Simulation summary

(10$\bar{1}$6)-oriented GaFe$_8$ surface in P$\bar{3}$m1, No. 164 by r2SCAN => surface energy 2.45 J/m²
(10$\bar{1}$0)-oriented TaNaSe$_2$ surface in P6$_3$/mmc, No. 194 by r2SCAN => surface energy 0.57 J/m²